Computed values

| Crystal | Symmetry | System | Functional | Remark | Fermi contact term for ⁶⁹Ga [MHz] | ⁶⁹Ga anisotropic hyperfine parameter b (A∥ = a + 2b) [MHz] |
|---|---|---|---|---|---|---|
| monoclinic gallium oxide | - | (Li_Ga + Al_Ga) complex, charge 0, spin 1, on the Ga site with 4 O at a mean 1.84 Å and the Ga site with 6 O at a mean 2.00 Å, about C1 symmetry, nucleus: Ga with 4 O at 1.81 to 1.90 Å, 4.69 Å from the atom with the most spin | DD-PBE0 on HSE06 geometries | the isotropic part lacks core polarization | -39.7 | 0.68 |
| wurtzite gallium nitride | P6_3mc | K_Ga, charge 0, spin 1, about Cs symmetry, nucleus: Ga with 4 N at 1.92 to 1.96 Å, 1.96 Å from the atom with the most spin, mean of 2 alike | DD-PBE0 on HSE06 geometries | the isotropic part lacks core polarization | -37.7 | -1.25 |